Crystal & Case & Functional & Remark & Result \\
\hline
Hf(CpH)Cl2 adsorbed on Hf/N-terminated HfN(100) & - & optB88-vdW//rev-vdW-DF2 & the same calculation in rev-vdW-DF2 missed its lab check & formation energy (against Hf(s), CH4(g), HCl(g) and H2(g)) -0.85 eV \\
HCO adsorbed on Ir(111) precovered with 7.8 CO per nm² & 1.03 nm² cell & RPBE//rev-vdW-DF2 & the same calculation in rev-vdW-DF2 missed its lab check on clean surfaces; the layer rearranges into a higher form than its reference, and a lower one may exist & formation energy (against CH4(g), H2O(g) and H2(g)) 2.47 eV; change in adsorption energy from the clean surface (positive if weaker) 0.68 eV \\
an As vacancy near the interface of HfO2 on In-terminated InAs(001) & 5.0 Å into the InAs from interface 1, the upper cation-terminated (001) face of InAs against HfO2, at a site bonded to 4 In, Fermi level at the VBM of InAs, against grey As & HSE06 & one site in one model; not checked against measurements & formation energy (charge +3) 1.95 eV; formation energy (charge +2) 2.29 eV; formation energy (charge +1) 2.02 eV; formation energy (charge 0) 2.83 eV; formation energy (charge -1) 3.35 eV; formation energy (charge -2) 4.45 eV \\
Ni(CH3CH(CH3)NCHCHNC(CH3)CH3)(iPr-dad) adsorbed on Ni/Si-terminated NiSi(010) (axes b < a < c) & iPr-dad: 1,4-diisopropyl-1,4-diazabutadiene & RPBE//rev-vdW-DF2 & the same calculation in rev-vdW-DF2 missed its lab check; some starts fell apart, so it may be short-lived; may include a sideways shift of the top layer, which this method favours & formation energy (against Ni(s), CH4(g), NH3(g) and H2(g)) 19.67 eV \\
Si vacancy near the SiO₂/4H-SiC interface on the polar faces (model 3) & 3.2 Å into the 4H-SiC from interface 1, the Si face, (0001), of 4H-SiC against SiO2, at a site bonded to 4 C, Fermi level at the VBM of 4H-SiC, against Si & HISS & one site in one model; not checked against measurements & formation energy (charge -1) 9.63 eV; formation energy (charge -2) 12.11 eV; formation energy (charge -3) 15.28 eV; formation energy (charge -4) 19.05 eV \\
atomic H adsorbed on Al-terminated γ-TiAl(110) precovered with 8.8 H per nm² & 1.37 nm² cell & RPBE//rev-vdW-DF2 & the same calculation in rev-vdW-DF2 missed its lab check on clean surfaces & formation energy (against H2(g)) -0.18 eV; change in adsorption energy from the clean surface (positive if weaker) 0.22 eV \\
oxygen vacancy (V_O) in amorphous indium antimony oxide with In:Sb = 5:1 & mean over sites, Fermi level at the conduction band minimum, against ½O2 & DD-PBE0 & a learned potential made the glass; not checked against measurements & formation energy (charge +2) 2.90 eV \\
Si monovacancy near the interface between Al₂O₃ and Si(001) & 0.2 Å into the Si from interface 1, the upper (001) face of Si against Al2O3, at a site bonded to 2 O + 2 Si, Fermi level at the VBM of Si, against Si & HSE06 & one site in one model; includes a wider rearrangement of the stack; not converged with the cell's size; not checked against measurements & formation energy (charge -1) 2.70 eV \\
near-interface hydrogen interstitial in a-Al₂O₃/bixbyite-In₂O₃(001) & 2.1 Å into the bixbyite In2O3 from interface 1, bonded to 1 O at charge +1, bonded to 1 In at charge -1, Fermi level at the VBM of bixbyite In2O3, against H2 molecules & HISS & one site in one model; not checked against measurements & formation energy (charge 0) 2.60 eV \\
H interstitial near the amorphous ZrO₂/amorphous Al₂O₃ interface & 5.8 Å into the amorphous ZrO2 from interface 2, bonded to 1 O at charge +1, bonded to 2 Zr at charge -1, Fermi level at the VBM of amorphous ZrO2, against H2 molecules & HSE06 & one site in one model; its depth differs with its charge; not checked against measurements & formation energy (charge +1) -3.65 eV \\
an N vacancy near the interface of pseudomorphic Al0.5Ga0.5N on GaN(0001) & 0.9 Å into the GaN from interface 2, the N face, (000-1), of GaN against Al0.5Ga0.5N, at a site bonded to 1 Al + 3 Ga, Fermi level at the VBM of GaN, against N2 molecules & r2SCAN & one site in one model; not checked against measurements & formation energy (charge +3) 2.23 eV; formation energy (charge +2) 2.28 eV; formation energy (charge +1) 2.20 eV; formation energy (charge 0) 4.74 eV; formation energy (charge -1) 7.53 eV \\
an O vacancy in amorphous Sn-Zn oxide (Sn:Zn = 2:1) & mean over 3 sites with 3 Sn around the O site, Fermi level at the conduction band minimum, against ½O2 & HSE06 & a learned potential made the glass; not checked against measurements; some of its traps are shallow in r2SCAN, and may ionise in a larger cell & formation energy (charge 0) 3.23 eV \\
atomic C adsorbed on Al/Co-terminated CoAl(110) precovered with 3.3 I per nm² & 0.91 nm² cell & r2SCAN+rVV10//rev-vdW-DF2 & the same calculation in rev-vdW-DF2 missed its lab check on clean surfaces; the slab's lower magnetic state isn't used & formation energy (against CH4(g) and H2(g)) 1.54 eV; change in adsorption energy from the clean surface (positive if weaker) 0.04 eV \\
OOH/Ru(0001) with 1.9 EtCp nm⁻² preadsorbed & 1.59 nm² cell & r2SCAN+rVV10//rev-vdW-DF2 & the same calculation in rev-vdW-DF2 missed its lab check on clean surfaces; an adsorbed state may be short-lived & formation energy (against H2O(g) and H2(g)) 2.76 eV \\
near-interface V_O, amorphous Al₂O₃ on 1L WSe₂ & 2.1 Å into the amorphous Al2O3 from interface 1, at a site bonded to 3 Al, Fermi level at the VBM of monolayer WSe2, against O2 molecules & HISS & one site in one model; not converged with the cell's size; a lower structure may be missing; not checked against measurements & formation energy (charge +2) 2.43 eV \\
interstitial O near the interface of SiO2 on the polar faces of GaN & 0.1 Å into the GaN from interface 1, the Ga face, (0001), of GaN against SiO2, bonded to 2 Si at charge 0, bonded to 2 Ga at charge -2, Fermi level at the VBM of GaN, against O2 molecules & HISS & one site in one model; the defect moves or rebonds away from this site; not checked against measurements & formation energy (charge 0) 0.00 eV \\
atomic H on NbSi₂(10-12), Si termination, precovered by 11.7 Si per nm² & 1.53 nm² cell & r2SCAN+rVV10//rev-vdW-DF2 & the same calculation in rev-vdW-DF2 missed its lab check on clean surfaces; the layer has a lower arrangement that the search missed & formation energy (against H2(g)) -0.73 eV; change in adsorption energy from the clean surface (positive if weaker) -0.18 eV \\
atomic N adsorbed on Al/Ni-terminated NiAl(110) precovered with 7.5 Al(CH3) per nm² & 0.94 nm² cell & rev-vdW-DF2 & this method missed its lab check on clean surfaces & formation energy (against NH3(g) and H2(g)) 1.18 eV; change in adsorption energy from the clean surface (positive if weaker) 0.75 eV \\
O-site F in amorphous In-Ga mixed oxide ([In]:[Ga] = 1:5) & at an O site originally bonded to Ga at 1.84 Å, Ga at 1.90 Å, Ga at 1.98 Å, Fermi level at the conduction band minimum, against ½F2 and ½O2 & HSE06 (relaxed in HSE06) & a learned potential made the glass; not checked against measurements; one site in one model & formation energy (charge +1) -0.32 eV \\
H interstitial in amorphous In-Si-O (In:Si = 14:1) & mean over sites, Fermi level at the conduction band minimum, against ½H2 & HISS & a learned potential made the glass; not checked against measurements & formation energy (charge +1) -0.93 eV; formation energy (charge -1, counting only the hydride at -1) 1.19 eV \\
an In vacancy near the interface of Al2O3 on In-terminated InP(001) & 3.5 Å into the InP from interface 1, the upper cation-terminated (001) face of InP against Al2O3, at a site bonded to 4 P, Fermi level at the VBM of InP, against tetragonal In & HISS & one site in one model; includes a wider rearrangement of the stack; a hybrid's energy for a metal is a doubtful reference; not checked against measurements & formation energy (charge -1) 4.61 eV \\
Cl_O defect in a-In-Ga-Zn-O with a cation ratio of In:Ga:Zn = 5:1:3 & at an O site originally bonded to Zn at 1.99 Å, In at 2.08 Å, Zn at 2.12 Å, In at 2.19 Å, Fermi level at the conduction band minimum, against ½Cl2 and ½O2 & HSE06 & a learned potential made the glass; not checked against measurements; one site in one model; may include the glass's own relaxation & formation energy (charge +1) 1.07 eV \\
CH₂C(O)CHCO on Pt(111) & - & rev-vdW-DF2 & this method missed its lab check & formation energy (against CH4(g), H2O(g) and H2(g)) 4.74 eV \\
SiFN(CH3)2 adsorbed on Co/Si-terminated CoSi2(110) & - & rev-vdW-DF2 & this method missed its lab check; the surface itself rearranges & formation energy (against CH4(g), NH3(g), SiH4(g), HF(g) and H2(g)) -0.74 eV \\
adsorbed COOH on Mo(321) with preadsorbed Br at 6.3 atoms/nm² & 1.11 nm² cell & RPBE//rev-vdW-DF2 & the same calculation in rev-vdW-DF2 missed its lab check on clean surfaces & formation energy (against H2O(g), CH4(g) and H2(g)) 2.32 eV; change in adsorption energy from the clean surface (positive if weaker) 1.10 eV \\
c-CCHCHCHCH on Ti₅Si₃(0001) with mixed Si/Ti termination & - & RPBE//rev-vdW-DF2 & the same calculation in rev-vdW-DF2 missed its lab check; the program warned about an electronic state & formation energy (against CH4(g) and H2(g)) 5.99 eV \\
oxygen at an interstitial site near the junction of orthorhombic-phase Hf₀.₅Zr₀.₅O₂(100) and amorphous SiO₂ & 1.6 Å into the orthorhombic Hf0.5Zr0.5O2 from interface 2, bonded to 2 Hf + 1 O + 1 Zr at charge +2, bonded to 1 Hf + 2 Zr at charge -2, Fermi level at the VBM of orthorhombic Hf0.5Zr0.5O2, against O2 molecules & HISS & one site in one model; its depth differs with its charge; not checked against measurements & formation energy (charge +2) -1.73 eV \\
a Si vacancy near the interface of HfO2/SiO2 on Si(110) & 0.6 Å into the Si from interface 4, the lower (110) face of Si against SiO2, at a site bonded to 1 O + 3 Si, Fermi level at the VBM of Si, against Si & HISS & one site in one model; includes a wider rearrangement of the stack; not converged with the cell's size; not checked against measurements & formation energy (charge +2) 2.64 eV; formation energy (charge +1) 3.05 eV \\
O vacancy near the amorphous SiO₂/β-Ga₂O₃(010) interface & 0.8 Å into the β-Ga2O3 from interface 1, at a site bonded to 2 Ga + 1 Si, Fermi level at the VBM of β-Ga2O3, against O2 molecules & r2SCAN & one site in one model; includes a wider rearrangement of the stack; not checked against measurements & formation energy (charge +2) 1.17 eV \\
CH₂ adsorbed on Si-terminated PtSi(011) (axes b < a < c) carrying 15.8 preadsorbed Si per nm² & 1.58 nm² cell & optB88-vdW//rev-vdW-DF2 & the same calculation in rev-vdW-DF2 missed its lab check on clean surfaces; the search may have missed a lower arrangement of the layer & formation energy (against CH4(g) and H2(g)) 0.31 eV \\
SiBrI on the Mo/Si-terminated (110) surface of tetragonal MoSi₂ & - & rev-vdW-DF2 & this method missed its lab check; some starts fell apart, so it may be short-lived & formation energy (against HBr(g), SiH4(g), HI(g) and H2(g)) -3.41 eV \\
Rh(C2H4)2Cp adsorbed on Rh(211) precovered with 7.3 CO per nm² & 1.78 nm² cell & r2SCAN+rVV10//rev-vdW-DF2 & the same calculation in rev-vdW-DF2 missed its lab check on clean surfaces; the slab's lower magnetic state isn't used & formation energy (against Rh(C2H4)2Cp(g)) -2.22 eV; change in adsorption energy from the clean surface (positive if weaker) 1.28 eV \\